- KAlS2 [C2/c]: HSE06 lattice parameter a 8.022 Å, b-axis lattice constant 10.87 Å, cell length c 5.826 Å, density ρ 1.961 g cm⁻³, average nearest-neighbor distance 2.498 Å, angle between the a and c axes of the conventional cell 119.7 deg
- AgGaP2S6 [C2, no. 5]: r²SCAN electron effective mass m* 0.41 m_0
- In3S4 [I4_1/amd, no. 141], substitutional Ga impurity at the In site (Ga_In) (6-fold site), site fraction 1/12: PBEsol lattice parameter a 7.729 Å, cell length c 10.89 Å, mean dopant–neighbour distance over the 6 closest atoms 2.527 Å, relative variation of the volume per atom -1.991 %
- Cd3HgZnS5(11-20) slab [R3m, no. 160], slab thickness = 8.1 Å: r2SCAN+D3(BJ)-ATM CBM depth below vacuum 4.3 eV